{"compound": "CaH2CdO2Cl2", "space_group": "P3m1", "method": "r2SCAN+D4", "electron effective mass m* [m_0]": 0.47}
{"compound": "tetragonal Ag1 Cd2 Ga1 Te4", "space_group": "No. 121", "method": "DFT-PBEsol", "electron effective mass m* [m_0]": 0.05}